Computed values

monoclinic LuNbO4 (P2/c), neutral oxygen vacancy (V_O) (4-fold site), 24-atom cell by r2SCAN meta-GGA -> largest shift of a host atom 0.093 Å
monoclinic Zn2GeSiN4 (Pc) by DFT-LDA -> hole mass (harmonic mean over directions) 0.680 m_e
triclinic GaGe8Si3 (P1), middle pair by GFN1-xTB (tight binding) -> interaction energy of the pair (negative for attraction) -0.236 eV
Cd3HgTe4 (Cm), (010) surface, 4.6 Å film by DFT-LDA (remark: doubtful: it includes the strain energy of another functional's geometry) -> surface energy 0.3 J/m²